Within DFT (r2SCAN), Ruddlesden–Popper Sr$_4$Cr$_3$O$_{10}$ (biaxial ε$_∥$ = +1.6%, (001) plane) (remark: not the ground state) is found to have a perpendicular strain ε$_⊥$ along the (001) normal of -2.477 %. ZrNi$_2$Si$_2$ (I4/mmm, No. 139) (biaxial ε$_∥$ = -1%, (001) plane) was studied in DFT (r2SCAN), where its perpendicular strain ε$_⊥$ along the (001) normal equals 1.014 %.